DFT results

Mo8Cr (space group I4/mmm), (110) surface, 13.1 Å film | PBEsol | density of states within about 0.2 eV of the Fermi energy: 0.781 states/eV per atom
tetragonal Hf3Te2 (space group #139), two-dimensional crystal, 1 layer | rVV10 | density of states within about 0.2 eV of the Fermi energy: 0.570 states/eV per atom
HfWMo2Si8 (space group Cmmm), neutral Si vacancy (next to 2 Hf, 1 Mo, 9 Si and 2 W), 24-atom cell, from the pure elements | SOGGA (remark: doubtful: it includes the strain energy of another functional's geometry) | defect formation energy: 3.3 eV
tetragonal Ba2Cu3BiO6 (space group #123), neutral vacant copper site (10-fold site), 48-atom cell, from the pure elements | MACE-MPA-0 (machine-learned potential) | defect formation energy: 1.1 eV
hexagonal Rh2Zn4GeSi (space group #187) | optB88-vdW | density of states within about 0.2 eV of the Fermi energy: 0.195 states/eV per atom
monoclinic CaMnGe2O7 (space group #5), substitutional chlorine on the oxygen site (site 2 of 4), 1 in 21 | LDA | cell spin magnetic moment: 10 μB | max. atomic spin moment ms: 3.394 μB
triclinic Ga7As5Sb2 (space group #1), neutral gallium on the antimony site (site 1 of 2), 28-atom cell | r2SCAN | computed highest occupied to lowest unoccupied eigenvalue gap: 0.000 eV
monoclinic Hg6SeTe5 (space group #3), substitutional arsenic on the tellurium site (site 1 of 3), 1 in 10 | LDA | computed maximum bandgap in the neighbourhood of the Fermi energy: 0.495 eV | computed highest occupied to lowest unoccupied eigenvalue gap: 0.000 eV
trigonal HfTiPtS6 (space group #156), neutral hafnium on the platinum site, 36-atom cell, from the pure elements | rVV10 | defect formation energy: -2.9 eV
orthorhombic Y2Se3 (space group #70) | LDA (remark: doubtful: it includes the strain energy of another functional's geometry) | ΔHf: -1.9 eV per atom
(001)-oriented monoclinic NbV2Ga2 surface (space group #12), 4.8 Å film | HSE03 | density of states within about 0.2 eV of the Fermi energy: 0.459 states/eV per atom | degree of spin polarisation around EF: -1.49 % | max. atomic spin moment ms: 2.401 μB
tetragonal TaVSi2As2 (space group #99), neutral arsenic on the silicon site, 24-atom cell, from the pure elements | MS-PBEl (remark: doubtful: it includes the strain energy of another functional's geometry) | defect formation energy: 0.6 eV
MgSc2Sn2 (space group P4/mbm), (100) surface, 3.7 Å film | v2-sregTM | work function Φ: 3.9 eV
tetragonal NiNbO4 (space group #109) | HSE06 | computed maximum bandgap in the neighbourhood of the Fermi energy: 2.149 eV | computed highest occupied to lowest unoccupied eigenvalue gap: 2.149 eV | max. atomic spin moment ms: 1.050 μB
NbNiAs (space group Pnma), (001) surface, 14.4 Å film | PBEsol | γ_surf: 2.0 J/m²
tetragonal LaSbO4 (space group #88) | PBEsol | conduction-band effective mass: 0.45 m_0
(010)-oriented orthorhombic ScPtGa surface (space group #62), 4.3 Å film | r2SCAN+SOC (remark: doubtful: it includes the strain energy of another functional's geometry) | γ_surf: 1.6 J/m²
monoclinic Cs4RhO4 (space group #12) | PBEsol+SOC | max. atomic spin moment ms: 1.524 μB | max. abs. orbital moment on a single atom: 0.088 μB
(11-20)-oriented trigonal AgAlSe2 surface (space group #156), 3.7 Å film | HSE06 | E_vac − E_CBM: 3.1 eV
(11-20)-oriented trigonal V2Ru surface (space group #164), 8.4 Å film | PBEsol | density of states within about 0.2 eV of the Fermi energy: 1.013 states/eV per atom
trigonal RuCu8Al3 (space group #156) | HSEsol | density of states within about 0.4 eV of the Fermi energy: 0.270 states/eV per atom
monoclinic TaMo (space group #12) | EAM (force field) | cell volume per atom: 17 Å^3/atom
ZrTiSi4 (space group Pmma), (100) surface, 5.4 Å film | r2SCAN+D3(BJ) | γ_surf: 2.1 J/m²
Mg3NbIr4 (space group P4/mmm), Pb substituting for Mg (site 3 of 3), 1 in 12 | r2SCAN | a: 4.410 Å | c-axis lattice parameter: 6.286 Å | mean distance between the dopant and its 8 nearest neighbours: 2.770 Å | relative variation of the volume per atom: 1.754 %